Simulation summary

Compound & Space group & Functional & E$_{form}$ [eV per atom] \\
\hline
CaPb$_{3}$Se$_{4}$ & Cmmm & r²SCAN+rVV10 & -1.07 \\
TiNi3Al2 & P-3m1 & r²SCAN & -0.64 \\
FePt$_{3}$Be$_{2}$ & P4/mmm & r²SCAN & -0.65 \\
TiAl3-type Pd3Tl & I4/mmm & r²SCAN & -0.24 \\
Sr$_{3}$Mg$_{8}$Cr(PO$_{4}$)$_{8}$ & P$\bar{1}$ & PBE0 & -2.77 \\
Ga(NO$_{2}$)(NO$_{3}$)$_{4}$ & C2 & r²SCAN+rVV10 & -0.46 \\
NaTbO$_{2}$ & I4$_{1}$/amd & r²SCAN & -3.06 \\
Y$_{11}$Ni$_{4}$In$_{9}$ & Cmmm & r²SCAN & -0.61 \\